Calculated properties

With DFT-LDA, we obtain for Ruddlesden–Popper Nb2SrLi2O7 (I4/mmm, tetragonal) (remark: doubtful: it includes the strain energy of another functional's geometry) a formation enthalpy of -3.04 eV per atom.
With GGA-PBE, we obtain for tetragonal ZnAgMn6N2 (P4/mmm, tetragonal) (remark: doubtful: it includes the strain energy of another functional's geometry) a formation enthalpy of -0.08 eV per atom.
With GGA-PBE, we obtain for trigonal W2ZrHfC2 (P3m1, trigonal) ((1,1) superlattice) (remark: doubtful: it includes the strain energy of another functional's geometry) a formation enthalpy of -0.41 eV per atom.
With GGA-PBE, we obtain for tetragonal TaSF2 (P4/mmm, tetragonal) (remark: doubtful: it includes the strain energy of another functional's geometry) a formation enthalpy of -2.00 eV per atom.
Calculations on orthorhombic W4NbTa (Cmme, orthorhombic) ((2,2) superlattice) with GGA-PBEsol yield a formation enthalpy of -0.06 eV per atom.
With TPSS, we obtain for hexagonal SnKSb (P63mc, hexagonal) a formation enthalpy of -0.36 eV per atom.
Calculations on monoclinic SnPdAgCu (Pm, monoclinic) ((1,1) superlattice) with DFT-LDA (remark: doubtful: it includes the strain energy of another functional's geometry) yield a formation enthalpy of -0.18 eV per atom.
With r²SCAN, we obtain for AgCu3Ni2Al2 (Pmm2) a formation enthalpy of -0.18 eV per atom.
Calculations on rhombohedral NiCoSi4 (R-3m, rhombohedral) with GGA-PBE (remark: doubtful: it includes the strain energy of another functional's geometry) yield a formation enthalpy of -0.44 eV per atom.
Calculations on a two-dimensional structure of TiTe2 (titanium ditelluride) with PET-OMAD-S (machine-learned potential) (remark: doubtful: it includes the strain energy of another functional's geometry) yield a formation enthalpy of -0.69 eV per atom.
With r²SCAN, we obtain for tetragonal NiMnAl2 (P4/mmm, tetragonal) (remark: doubtful: it includes the strain energy of another functional's geometry) a formation enthalpy of -0.50 eV per atom.
Calculations on orthorhombic AlY2N3 (Immm, orthorhombic) with GGA-PBE yield a formation enthalpy of -1.31 eV per atom.